Calculated properties

With harmonic transition-state theory on rev-vdW-DF2, we obtain for the reaction Mo(CH2CHCH2)Cp(CO)2* → Mo(cyclo[CCHCHCHCH])(CH2CHCH2)(CO)2* + H* on Mo(321) precovered with 10.8 O per nm² (A = 1.67 nm²) (remark: this method missed its lab check on clean surfaces' barriers; an adsorbed state may be short-lived; it may split as it lands; the barrier may be far too high, as the path may not begin at the reactant's lowest pose; may be too fast, as any rise to the separated fragments isn't counted) a lg(k<sub>fwd</sub>/s⁻¹) at 200 °C of 3.0, a lg(k<sub>fwd</sub>/s⁻¹) at 300 °C of 4.2 and a lg(k<sub>fwd</sub>/s⁻¹) at 400 °C of 5.1.

With harmonic transition-state theory on r²SCAN+rVV10//rev-vdW-DF2, we obtain for the surface step MoF<sub>5</sub>* + Si* → MoF<sub>4</sub>* + SiF* on the Mo/Si-terminated (110) surface of tetragonal MoSi<sub>2</sub> (remark: the same calculation in rev-vdW-DF2 missed its lab check on barriers; a much lower path may exist) a log₁₀(k<sub>1</sub>/s⁻¹), forward step, per site with θ = 1 for each adsorbed reactant, T = 200 °C of -1.1, a log₁₀(k<sub>1</sub>/s⁻¹), forward step, per site with θ = 1 for each adsorbed reactant, T = 300 °C of 1.4, a log₁₀(k<sub>1</sub>/s⁻¹), forward step, per site with θ = 1 for each adsorbed reactant, T = 400 °C of 3.1 and a log10 of the reverse rate constant in s⁻¹ at 300 °C, per site at unit coverages of -6.4.

With harmonic transition-state theory on optB88-vdW//rev-vdW-DF2, we obtain for the reaction N2H4* → NH2NH* + H* on Rh(211) precovered with 1.7 (MeCp) per nm² (1.78 nm² cell) (remark: the same calculation in rev-vdW-DF2 missed its lab check on clean surfaces' barriers; the layer has a lower arrangement that the search missed) a lg(k<sub>fwd</sub>/s⁻¹) at 200 °C of 7.7, a lg(k<sub>fwd</sub>/s⁻¹) at 300 °C of 8.7, a lg(k<sub>fwd</sub>/s⁻¹) at 400 °C of 9.4 and a log10 of the reverse rate constant in s⁻¹ at 300 °C, per site at unit coverages of 3.1.

With harmonic transition-state theory on optB88-vdW//rev-vdW-DF2, we obtain for Si<sub>3</sub>H<sub>8</sub>(ads) → SiH<sub>3</sub>SiHSiH<sub>3</sub>(ads) + H(ads) on acac-precovered (2.6 nm⁻²) Co/Si-terminated CoSi(100) (1.56 nm² cell, acac: acetylacetonate) (remark: the same calculation in rev-vdW-DF2 missed its lab check on clean surfaces' barriers; an adsorbate has partly split; it may split as it lands) a lg(k<sub>fwd</sub>/s⁻¹) at 200 °C of 10.8, a lg(k<sub>fwd</sub>/s⁻¹) at 300 °C of 11.2 and a lg(k<sub>fwd</sub>/s⁻¹) at 400 °C of 11.6.

Calculations on SiI<sub>2</sub>OCH(CH<sub>3</sub>)<sub>2</sub>* decomposition to SiIOCH(CH<sub>3</sub>)<sub>2</sub>* + I* on the Si termination of C49-TiSi<sub>2</sub>(021) in the a < c < b cell setting with harmonic transition-state theory on rev-vdW-DF2 (remark: this method missed its lab check on barriers; the saddle is mainly another motion than the bond's breaking) yield a lg(k<sub>fwd</sub>/s⁻¹) at 200 °C of 12.0, a lg(k<sub>fwd</sub>/s⁻¹) at 300 °C of 12.0, a lg(k<sub>fwd</sub>/s⁻¹) at 400 °C of 12.0 and a log10 of the reverse rate constant in s⁻¹ at 300 °C, per site at unit coverages of 5.2.

Calculations on the reaction Ni(cyclo[CCHCHCHCH])(CH2CHCH2)* → Ni(CH2CHCH2)* + cyclo[CCHCHCHCH]* on Ni(111) with harmonic transition-state theory on rev-vdW-DF2 (remark: this method missed its lab check on barriers; an adsorbate's ring lies on the surface, and has nearly left its metal; no saddle, and the path may rise further) yield a lg(k<sub>fwd</sub>/s⁻¹) at 200 °C of 4.4, a lg(k<sub>fwd</sub>/s⁻¹) at 300 °C of 6.0 and a lg(k<sub>fwd</sub>/s⁻¹) at 400 °C of 7.1.

With harmonic transition-state theory on RPBE//rev-vdW-DF2, we obtain for the step in which adsorbed CCH<sub>2</sub>CHCC and adsorbed O react to give adsorbed CCHCHCC and adsorbed OH on Ir(100) a log₁₀(k<sub>1</sub>/s⁻¹), forward step, per site with θ = 1 for each adsorbed reactant, T = 200 °C of 0.4, a log₁₀(k<sub>1</sub>/s⁻¹), forward step, per site with θ = 1 for each adsorbed reactant, T = 300 °C of 2.7, a log₁₀(k<sub>1</sub>/s⁻¹), forward step, per site with θ = 1 for each adsorbed reactant, T = 400 °C of 4.2 and a log10 of the reverse rate constant in s⁻¹ at 300 °C, per site at unit coverages of 1.7.

With harmonic transition-state theory on RPBE//rev-vdW-DF2, we obtain for the reaction Ni(dmap)2* → Ni(dmap)* + dmap* on Al/Ni-terminated NiAl(110) precovered with 12.2 Al per nm² (1.64 nm² cell, dmap: 1-dimethylamino-2-propoxide) (remark: the saddle is mainly another motion than the bond's breaking; may be too fast, as any rise to the separated fragments isn't counted; DFT didn't follow the whole path; further bonds break past the saddle) a lg(k<sub>fwd</sub>/s⁻¹) at 200 °C of 12.3, a lg(k<sub>fwd</sub>/s⁻¹) at 300 °C of 12.5, a lg(k<sub>fwd</sub>/s⁻¹) at 400 °C of 12.5 and a log10 of the reaction probability per gas-surface collision at 300 °C of -1.3.

With harmonic transition-state theory on r²SCAN+rVV10//rev-vdW-DF2, we obtain for SiHCl<sub>3</sub>* dissociation into SiCl<sub>3</sub>* and H* on Si-terminated NbSi<sub>2</sub>(10-12) with 6.5 preadsorbed Br atoms per nm² (A = 1.53 nm²) (remark: the same calculation in rev-vdW-DF2 missed its lab check on clean surfaces' barriers; the surface itself rearranges; the barrier may be too high, as the path starts above the reactants' lowest state; the layer rearranges into a higher form than its reference, and a lower one may exist; may be too fast, as any rise to the separated fragments isn't counted) a lg(k<sub>fwd</sub>/s⁻¹) at 200 °C of -3.4, a lg(k<sub>fwd</sub>/s⁻¹) at 300 °C of -0.8 and a lg(k<sub>fwd</sub>/s⁻¹) at 400 °C of 1.0.

Calculations on the reaction cyclo[CH2CH2CH2CHCH2CH2CHCH]* → cod* + H* on Al/Cu-terminated η2-CuAl(001) (axes b < c < a) (cod: 1,5-cyclooctadiene) with harmonic transition-state theory on rev-vdW-DF2 (remark: this method missed its lab check on barriers) yield a lg(k<sub>fwd</sub>/s⁻¹) at 200 °C of -0.7, a lg(k<sub>fwd</sub>/s⁻¹) at 300 °C of 1.9, a lg(k<sub>fwd</sub>/s⁻¹) at 400 °C of 3.7 and a log10 of the reverse rate constant in s⁻¹ at 300 °C, per site at unit coverages of 3.5.

Calculations on the reaction Al(N(CH3)2)(acac)* → Al(N(CH3)2)* + acac* on Al/Cu-terminated θ-CuAl2(101) (acac: acetylacetonate) with harmonic transition-state theory on optB88-vdW//rev-vdW-DF2 (remark: the same calculation in rev-vdW-DF2 missed its lab check on barriers; DFT didn't follow the whole path) yield a lg(k<sub>fwd</sub>/s⁻¹) at 200 °C of -2.5, a lg(k<sub>fwd</sub>/s⁻¹) at 300 °C of 0.3, a lg(k<sub>fwd</sub>/s⁻¹) at 400 °C of 2.3 and a log10 of the reverse rate constant in s⁻¹ at 300 °C, per site at unit coverages of 6.4.

With harmonic transition-state theory on rev-vdW-DF2, we obtain for the decomposition of adsorbed SiHBr to adsorbed SiBr and adsorbed H on silicon-terminated HfSi(210) (indexed with b < c < a) (remark: this method missed its lab check on barriers) a lg(k<sub>fwd</sub>/s⁻¹) at 200 °C of 8.5, a lg(k<sub>fwd</sub>/s⁻¹) at 300 °C of 9.3, a lg(k<sub>fwd</sub>/s⁻¹) at 400 °C of 9.9 and a log10 of the reverse rate constant in s⁻¹ at 300 °C, per site at unit coverages of 10.9.